First-principles data

W in place of Hf at the 180° domain wall on (100) in polar orthorhombic (Pca21) HfO2, with the tetragonal pattern reversed and the polar layers in register, charge +2, defect at (0, 0, 0) of the non-polar parent's cell, one defect per 51 Å² of wall, wall moving with oxygen crossing the cation plane
functional: r²SCAN+rVV10
remark: not checked against measurements; uncorrected for its images' field, which can attract the wall
barrier to the wall stepping through the defect in the more favorable direction: 0.185 eV
barrier to the wall stepping through the defect in the less favourable direction: 0.285 eV
highest overall energy barrier for domain-wall motion past the defect in the easier direction: 0.254 eV
E$_{a}$ for domain-wall motion past the defect (overall, hard direction): 0.285 eV